| Crystal | Symmetry | Method | Remark | Enthalpy of mixing ΔH$_{mix}$ from the P63/m end members Si$_{3}$N$_{4}$ and Sn$_{3}$N$_{4}$ [meV/atom] |
|---|---|---|---|---|
| Sn$_{2}$SiN$_{4}$ | P2$_{1}$/m, #11 | LDA | doubtful: it includes the strain energy of another functional's geometry | 80.36 |